Calculated properties

compound & system & functional & remark & result \\
\hline
an O vacancy with 2 La in place of Zr and Hf beside it near the interface of orthorhombic Hf0.5Zr0.5O2(100) on amorphous SiO2 & 0.7 Å into the orthorhombic Hf0.5Zr0.5O2 from interface 1 & DFT-r2SCAN & one site in one model; shallow levels aren't counted & stable charge across the gap of orthorhombic Hf0.5Zr0.5O2 0.00 e \\
CCHCHCCCHO* + O* → CCHCHCCCO* + OH* on Rh(211) & - & optB88-vdW//rev-vdW-DF2 & not checked against measurements & energy of reaction with all species adsorbed separately 0.02 eV \\
unsupported w-ZnO(10$\bar{1}$0) film (P6_3mc, 6 cation layers) & 2×1 cell, with 2 NH3 taken up on each face per 34 Å² cell & r²SCAN+rVV10 & not checked against measurements & bond length averaged over cation layer 1 as counted from each of the two surfaces 1.976 Å; bond length averaged over cation layer 2 as counted from each of the two surfaces 1.970 Å; bond length averaged over cation layer 3 as counted from each of the two surfaces 1.969 Å \\
surface reaction AlF$_2$I* → AlFI* + F* on the Al-terminated γ-TiAl(110) surface & - & optB88-vdW//rev-vdW-DF2 & this method puts whole depositions too far uphill & energy of reaction with all species adsorbed separately 0.44 eV \\
Ta(NtBu)(NEt2)3 adsorbed on Mo(110), with half a layer of O in threefold hollows (2×1) & coverage 0.55 per nm², intact & rev-vdW-DF2 & not checked against measurements & energy of adsorption, negative when adsorption is favorable -1.69 eV \\
indium at the coincidence interface joining Cu(111) to bcc Ta(110) & substituting on the most compressed Cu site, one solute atom per 0.78 nm², matched at 14:10 surface cells, rotated by 10.2°, Ta strained by 3.1% and -2.7% & DFT-r2SCAN & not checked against measurements; an idealized interface, with no sites tried inside the Ta & energy of the segregated solute minus that of the solute on a substitutional site in bulk Cu 0.15 eV \\
F-doped asymmetric (10 $\bar{6}$ $\bar{4}$ 1)/(8 $\bar{6}$ $\bar{2}$ $\bar{9}$) grain boundary (70°) in hcp Ru & lowest arrangement found, 7.94 solute atoms per nm² & DFT-PBEsol & not checked against measurements; the solute changed the boundary's structure; a lower structure may exist & segregation energy per solute, mean, from its most favourable site in bulk Ru (negative if bound) -3.81 eV \\
amorphous Si2N2O with 1.7 NH2, 3.4 OH and 3.4 NH per nm² & reaction N-H* + SiH3Me → N-SiH2Me* + H2 (SiH3Me = methylsilane), 1.18 nm² cell, gas at 10 Pa & transition-state theory on optB88-vdW//r²SCAN+rVV10 & r2SCAN+rVV10 missed its lab check on sticking probabilities; its edge-sharing tetrahedra may be unusually reactive; one patch of a glass that a learned potential made; the slab has a lower form; with estimated vibrations & common logarithm of the net per-site reaction rate in s⁻¹ at 150 °C, competition from other reactions ignored -12.5; common logarithm of the net per-site reaction rate in s⁻¹ at 250 °C, competition from other reactions ignored -10.1; common logarithm of the net per-site reaction rate in s⁻¹ at 350 °C, competition from other reactions ignored -8.4; common logarithm of the net per-site reaction rate in s⁻¹ at 450 °C, competition from other reactions ignored -7.2 \\